compound  system  method  remark  ΔE<sub>f</sub> per adsorbate at θ = 4.9 nm⁻² (ref. CH<sub>4</sub>(g), H<sub>2</sub>O(g), H<sub>2</sub>(g)) [eV]
adlayer of acac on Al/Cu-terminated η2-CuAl(001) (axes b < c < a)  1.23 nm² cell, acac: acetylacetonate  RPBE//rev-vdW-DF2  not checked against measurements; the surface itself rearranges; at best metastable in rev-vdW-DF2; the program warned about an electronic state; may be far too high, as forms that rebuild the surface were set aside  6.87